K2MgS2 in Ibam; r2SCAN+rVV10; E(VB) − E(VB−1) 0.24 eV
Al₂GeO₄(OH)₂ in C2/c; r2SCAN meta-GGA; E(VB) − E(VB−1) 0.00 eV
FeTeS in Pmn2₁; r2SCAN meta-GGA; E(VB) − E(VB−1) 0.29 eV
C6H18N4O4 in P21/c; r2SCAN+rVV10; E(VB) − E(VB−1) 0.00 eV
lanthanum gold antimonide La₃Au₃Sb₄ in I-43d; r2SCAN+rVV10; E(VB) − E(VB−1) 0.00 eV
AgGeTe₃ in Cc; r2SCAN+rVV10; E(VB) − E(VB−1) 0.00 eV
Ho3GaS6 in Cmc21; r2SCAN meta-GGA; E(VB) − E(VB−1) 0.05 eV
TlSmSnBr6 in P312; r2SCAN+rVV10; E(VB) − E(VB−1) 0.92 eV
NaZn4As3 in R-3m; r2SCAN meta-GGA; E(VB) − E(VB−1) 0.00 eV
Sr2BiInO6 in P21/c; r2SCAN meta-GGA; E(VB) − E(VB−1) 0.00 eV
calcium zirconium oxide CaZrO₃ in R-3c; r2SCAN meta-GGA; E(VB) − E(VB−1) 0.18 eV
Ta3NbV4O20 in Pm; r2SCAN meta-GGA; E(VB) − E(VB−1) 0.01 eV
Al₂GeTe in I-42d; r2SCAN+rVV10; E(VB) − E(VB−1) 0.00 eV
calcium thulium protactinium oxide Ca₂TmPaO₆ in R3; r2SCAN meta-GGA; E(VB) − E(VB−1) 0.05 eV
C₁₂H₁₈Cl₄N₂OZn in P-1; r2SCAN+rVV10; E(VB) − E(VB−1) 0.04 eV
Y2SiO4S in Pbcm; r2SCAN meta-GGA; E(VB) − E(VB−1) 0.00 eV